Calculations on CrMn2AlB4 (Pmmm) with rSCAN (remark: doubtful: it includes the strain energy of another functional's geometry) yield an E_f of -0.33 eV per atom.
With HSE12s, we obtain for MnBPb (P21/m) (spins up-down-up-down) a total magnetic moment per atom of 0.00 μ_B/atom.
Calculations on SnGe2SSe5 (Cm) (+2.4% equibiaxial strain in (001), other strain components zero) with HSE06+D3 yield a calculated E_gap of 1.05 eV.
With rev-vdW-DF2, we obtain for Nb2Rh2TlSb (I-42d) (remark: doubtful: it includes the strain energy of another functional's geometry) an E_f of -0.20 eV per atom.
With r2SCAN, we obtain for Pd5Bi (Cmme) an a of 5.732 Å, a b lattice parameter of 7.895 Å, a lattice parameter c of 8.686 Å, a crystallographic density D_x of 12.52 g cm⁻³, an average nearest-neighbor distance of 2.805 Å and a minimum first-shell distance around Pd of 2.786 Å.
Calculations on Ba2IrAl (R3m) with HSE06 yield a C13 of 6.03 GPa, a C33 of 22.13 GPa, a C44 of 1.46 GPa, a Poisson's ratio (Voigt–Reuss–Hill average) of 0.381, a longitudinal acoustic velocity (polycrystalline average) of 2.177 km/s and a transverse wave speed c_T in a polycrystalline solid of 0.955 km/s.
Measurements on TiO2 (anatase, I41/amd) find a hole mass of 0.8 m_e. With PBEsol, we obtain for hollandite titanium(IV) oxide (I4/m) (remark: doubtful) a hole eff. mass (directional harmonic avg.) of 1.867 mₑ.
Calculations on TiVB2 (Pmc21) (at 10 GPa) with BEEF-vdW yield a volume per atom of 9.5 Å³ per atom.
Calculations on LiPAsN (I212121) with PBEsol yield a calculated E_gap of 0.47 eV.
With PBEsol, we obtain for NaTlMnH6 (F-43m) (remark: not the ground state; without LO-TO splitting) a top zone-centre optical mode of 1672 cm-1.
Calculations on BaLa2Fe (R-3m) with PBEsol yield an elastic-constant Debye temperature T_D of 122.3 K.
Calculations on TiTa3B4 (Pmm2) with HSE06 (remark: doubtful: it includes the strain energy of another functional's geometry) yield an E_f of -0.96 eV per atom.